LDA run on TiNiSi2 (Pmmn), (100) surface, 9.6 Å film finished: WF = 4.78 eV
PBEsol run on TeSe5 (P1), neutral Se vacancy (site 2 of 5), 30-atom cell (remark: doubtful) finished: theoretical largest energy gap near the Fermi level = 0.260 eV, theoretical highest occupied to lowest unoccupied eigenvalue gap = 0.000 eV